Calculated properties

With DFT (PBEsol), we obtain for the MoW2(010) surface (Fmmm) (4.5 Å film) a surface energy of 3.27 J/m².

With PW91, we obtain for the Mo5Ta(010) surface (Cmmm) (6.7 Å film) (remark: doubtful: it includes the strain energy of another functional's geometry) a surface energy of 2.99 J/m².